r2SCAN gives AlSb (F-43m) with Be replacing 1.56% of the Al atoms (2.7×10²⁰ cm⁻³) (neutral dopants in a periodic supercell, lattice constants fixed at the undoped r2SCAN+rVV10 values, without SOC) (remark: the same calculation in HSE06 missed its lab check) an optical effective mass (undoped host with as many holes in rigid bands) of 0.400 m_e and a unscreened plasma energy (undoped host with as many holes in rigid bands) of 0.960 eV.

r2SCAN gives Mg-substituted InAlP2 (P-4m2, 3.12% of In atoms replaced, dopant density 3.4×10²⁰ cm⁻³) (long-range-ordered alloy, regularly spaced neutral dopants, constrained to the pristine r2SCAN cell, no SO coupling) (remark: the same calculation in HSE06 missed its lab check) an optical effective mass (undoped host with as many holes in rigid bands) of 0.589 m_e and a unscreened plasma energy (undoped host with as many holes in rigid bands) of 0.893 eV.

LAK on r²SCAN geometries gives Tl-substituted Si3Ge (P-4m2, 3.12% of Ge atoms replaced, dopant density 3.8×10²⁰ cm⁻³) (long-range-ordered alloy, regularly spaced neutral dopants, constrained to the pristine r2SCAN cell, no SO coupling) (remark: the same calculation in HSE06 missed its lab check) an optical effective mass (undoped host with as many holes in rigid bands) of 0.340 m_e and a unscreened plasma energy (undoped host with as many holes in rigid bands) of 1.24 eV.

TASK on r²SCAN geometries gives C-doped AlAs (F-43m, 6.25% of As sites substituted, 1.4×10²¹ cm⁻³) (periodic charge-neutral doping, pristine r2SCAN lattice constants, SOC not included) (remark: the same calculation in HSE06 missed its lab check) an optical effective mass (undoped host with as many holes in rigid bands) of 0.575 m_e and a unscreened plasma energy (undoped host with as many holes in rigid bands) of 1.81 eV.

r²SCAN on r²SCAN+rVV10 geometries predicts that 2H-MoSe2 (space group P63/mmc) with Hf replacing 4.17% of the Mo atoms (6.7×10²⁰ cm⁻³) (bulk layered structure, periodically repeated neutral impurities, r2SCAN+rVV10 lattice of the pure host, spin-orbit coupling not included) (remark: the same calculation in HSE06 missed its lab check) has an optical effective mass (undoped host with as many holes in rigid bands) of 1.00 m_e and a unscreened plasma energy (undoped host with as many holes in rigid bands) of 1.36 eV.

HSE06 on r²SCAN geometries predicts that Be-substituted Si3Ge (P-4m2, 6.25% of Ge atoms replaced, dopant density 7.5×10²⁰ cm⁻³) (long-range-ordered alloy, regularly spaced neutral dopants, constrained to the pristine r2SCAN cell, no SO coupling) (remark: this method missed its lab check) has an optical effective mass (undoped host with as many holes in rigid bands) of 0.375 m_e and a unscreened plasma energy (undoped host with as many holes in rigid bands) of 2.36 eV.

HSE06 on r²SCAN+rVV10 geometries gives 2H-MoS2 (P63/mmc) with Nb on 3.12% of the Mo sites (5.8×10²⁰ cm⁻³) (bulk layered crystal, periodic array of neutral dopants, at the undoped r2SCAN+rVV10 lattice, no spin-orbit coupling) (remark: this method missed its lab check) an optical effective mass (undoped host with as many holes in rigid bands) of 0.790 m_e and a unscreened plasma energy (undoped host with as many holes in rigid bands) of 1.00 eV.

TASK on r²SCAN geometries predicts that GaAlAs2 (P-4m2) with Si on 3.12% of the As sites (6.8×10²⁰ cm⁻³) (ordered alloy, periodic array of neutral dopants, at the undoped r2SCAN lattice, no spin-orbit coupling) (remark: the same calculation in HSE06 missed its lab check) has an optical effective mass (undoped host with as many holes in rigid bands) of 0.479 m_e and a unscreened plasma energy (undoped host with as many holes in rigid bands) of 1.40 eV.

r2SCAN gives anatase TiO2 (I41/amd) doped with Ta on 1.56% of the Ti sites (4.6×10²⁰ cm⁻³) (periodic charge-neutral doping, pristine r2SCAN lattice constants, SOC not included) (remark: the same calculation in HSE06 missed its lab check) an optical effective mass (undoped host with as many electrons in rigid bands) of 0.771 m_e and a unscreened plasma energy (undoped host with as many electrons in rigid bands) of 0.904 eV.

HSE06 on r²SCAN geometries predicts that BAs (F-43m) with Si on 3.12% of the As sites (1.1×10²¹ cm⁻³) (periodic array of neutral dopants, at the undoped r2SCAN lattice, no spin-orbit coupling) (remark: this method missed its lab check) has an optical effective mass (undoped host with as many holes in rigid bands) of 0.352 m_e and a unscreened plasma energy (undoped host with as many holes in rigid bands) of 2.11 eV.

TASK on r²SCAN+rVV10 geometries predicts that iodine-doped 2H-MoSe2 (P63/mmc) at a doping concentration of 2.0×10²¹ cm⁻³ (6.25% of Se sites) (bulk layered structure, periodically repeated neutral impurities, r2SCAN+rVV10 lattice of the pure host, spin-orbit coupling not included) (remark: the same calculation in HSE06 missed its lab check) has an optical effective mass (undoped host with as many electrons in rigid bands) of 0.869 m_e and a unscreened plasma energy (undoped host with as many electrons in rigid bands) of 1.79 eV.

TASK on r²SCAN geometries predicts that R-3c α-Ga2O3 with 1.56% Zr_Ga (Zr concentration 6.5×10²⁰ cm⁻³) (periodic charge-neutral doping, pristine r2SCAN lattice constants, SOC not included) (remark: the same calculation in HSE06 missed its lab check) has an optical effective mass (undoped host with as many electrons in rigid bands) of 0.388 m_e and a unscreened plasma energy (undoped host with as many electrons in rigid bands) of 1.52 eV.

r2SCAN predicts that BAs (F-43m) with Si on 1.56% of the As sites (5.7×10²⁰ cm⁻³) (periodic array of neutral dopants, at the undoped r2SCAN lattice, no spin-orbit coupling) (remark: the same calculation in HSE06 missed its lab check) has an optical effective mass (undoped host with as many holes in rigid bands) of 0.327 m_e and a unscreened plasma energy (undoped host with as many holes in rigid bands) of 1.55 eV.